First-principles data

1. orthorhombic Sn$_5$Co$_4$ (Cmcm, #63): DFT-r2SCAN calculated density 8.09 g/cm^3, energy relative to competing phases 133 meV/atom, cohesive energy E$_c$ 3.78 eV atom⁻¹, total DOS at the Fermi energy 0.55 per eV per atom
2. rhombohedral lanthanum yttriate (R$\bar{3}$, #148): DFT-HSE06 theoretical E$_g$ 5.46 eV
3. orthorhombic Zn$_4$SiN$_4$ (Pnma, #62): DFT-r2SCAN atomic volume 13.3 Å^3/atom
4. triclinic CrAg$_2$CO$_2$F$_6$ (P$\bar{1}$, #2): DFT-HSE06 theoretical E$_g$ 1.81 eV
5. rhombohedral Cr$_3$TiB$_8$ (R3m, #160), without spin polarization: DFT-r2SCAN bulk modulus K 288 GPa
6. LuFe2GeC (Cmcm), double counting: fixed, bands: pbesol, kelvin: 600: PBEsol+DMFT at 600 K with a fixed double counting, paramagnetic DMFT gap in the paramagnetic phase 0.0 eV, DMFT mass enhancement 1/Z 2.10, Sommerfeld parameter γ per f.u. in dynamical mean-field theory (DMFT) 35.2 mJ/(mol K²), maximum persistent local magnetic moment along one axis in the paramagnetic state (DMFT) 0.74 μB, largest DMFT instantaneous local moment m$_{inst}$ along the spin quantisation axis 1.87 μB
7. V2MoO8 (P21/m): DFT-HSE06 theoretical lowest direct bandgap 2.99 eV
8. tetragonal TlLiBr$_4$ (I$\bar{4}$, #82): r2SCAN+rVV10 calculated density 4.69 g/cm^3, energy relative to competing phases 25 meV/atom, cohesive energy E$_c$ 2.59 eV atom⁻¹
9. tetragonal Al$_4$CoFe$_3$ (P4/mmm, #123), double counting: fixed, bands: pbesol, kelvin: 600: PBEsol+DMFT at 600 K with a fixed double counting, paramagnetic DMFT gap in the paramagnetic phase 0.0 eV, DMFT mass enhancement 1/Z 3.41, Sommerfeld parameter γ per f.u. in dynamical mean-field theory (DMFT) 83.9 mJ/(mol K²), maximum persistent local magnetic moment along one axis in the paramagnetic state (DMFT) 1.30 μB, largest DMFT instantaneous local moment m$_{inst}$ along the spin quantisation axis 2.00 μB
10. (310) cubic Sn$_4$Pd$_4$VHf$_3$ surface (P$\bar{4}$3m, #215): DFT-r2SCAN specific surface energy 1.70 J m-2
11. SrYSnSb3 (P-3m1): r2SCAN+rVV10 theoretical E$_g$ 0.00 eV
12. monoclinic MoVF$_8$ (P2$_1$, #4): HSE06+D3 (remark: the magnetic order is undecided) maximum atomic magnetic moment μ$_{max}$ 1.53 μB, saturation magnetic polarisation J$_s$ 0.00 T, FM stabilisation energy against the most favourable competing order 0.0 meV per magnetic atom
13. monoclinic GaNi$_2$Ta$_3$ (C2/m, #12): DFT-r2SCAN (remark: the magnetic order is undecided) magnetic moment 0.03 Bohr magnetons per atom
14. Cu2GeO5 (P21/m): DFT-r2SCAN enthalpy of formation -0.93 eV atom⁻¹
15. monoclinic PtCoBaO$_4$ (P2$_1$/m, #11): r2SCAN+U enthalpy of formation -1.61 eV atom⁻¹
16. monoclinic Sn$_2$InAu$_2$Si$_3$ (C2/m, #12): DFT-r2SCAN atomic volume 22.5 Å^3/atom
17. triclinic TiHfAg$_4$O$_6$ (P1, #1), without spin polarization: DFT-r2SCAN theoretical lowest direct bandgap 0.73 eV
18. Rb2SrTc2O5F2 (I4/mmm), (001) surface: DFT-r2SCAN ionization energy 1.58 eV
19. cubic Mn$_4$YLu (F$\bar{4}$3m, #216), double counting: fixed, bands: pbesol, kelvin: 600: PBEsol+DMFT at 600 K with a fixed double counting, paramagnetic DMFT gap in the paramagnetic phase 0.0 eV, maximum persistent local magnetic moment along one axis in the paramagnetic state (DMFT) 3.28 μB, largest DMFT instantaneous local moment m$_{inst}$ along the spin quantisation axis 3.51 μB
20. (001) tetragonal Ni$_4$CaSi$_4$ surface (I4/m, #87), without spin polarization: DFT-r2SCAN specific surface energy 1.41 J m-2
21. orthorhombic RuSr$_2$IO$_6$ (Pmn2$_1$, #31): DFT-r2SCAN enthalpy of formation -1.86 eV atom⁻¹
22. AcNiO3 (Pm-3m): DFT-r2SCAN reaction energy for O$_2$ evolution 3.80 eV per molecule, mass loss as O$_2$ in the first decomposition step 2.4 %
23. hexagonal lithium iodide (P6$_3$/mmc, #194): the RPA on two polymorphs (on r2SCAN's orbitals) RPA energy relative to the other polymorph 20 meV/atom
24. AlRuO3 (P-1): DFT-r2SCAN atomic volume 9.6 Å^3/atom
25. Li36Ni9Ge2O31 (C2): r2SCAN+U atomic volume 9.0 Å^3/atom
26. orthorhombic FeMnGeO$_4$ (Pnma, #62): r2SCAN+U+rVV10 atomic volume 11.8 Å^3/atom
27. orthorhombic platinum diantimonide (Pnnm, #58), without spin polarization: r2SCAN+rVV10 calculated density 10.31 g/cm^3, cohesive energy E$_c$ 4.42 eV atom⁻¹, total DOS at the Fermi energy 0.168 per eV per atom [measured: PtSb2 (Pa-3): density = 10.964 g/cm³ (300 K)]
28. cubic Bi$_4$In$_3$ZnNa (P$\bar{4}$3m, #215): r2SCAN+rVV10 magnetic moment 0.00 Bohr magnetons per atom
29. rhombohedral W$_4$Sb$_2$Se$_8$S$_3$ (R3, #146): optB86b-vdW magnetic moment 0.00 Bohr magnetons per atom
30. trigonal Fe$_6$C (P$\bar{3}$1m, #162): DFT-r2SCAN magnetic anisotropy field μ₀H_K calculated self-consistently with r²SCAN 3.8 T, magnetic hardness parameter κ (self-consistent r2SCAN) 0.90, (BH)max upper limit (r2SCAN, self-consistent) 1077 kJ/m³, magnetization μ_0M (r2SCAN) 2.33 T
31. cubic yttrium platinum antimonide (F$\bar{4}$3m, #216): r2SCAN+rVV10 enthalpy of formation -1.34 eV atom⁻¹
32. ZnTe (P6422): HSE06+D3 enthalpy of formation -0.42 eV atom⁻¹ [measured: ZnTe (F-43m): formation enthalpy = -28.1 kcal/mol, or -0.609 eV/atom (298 K)]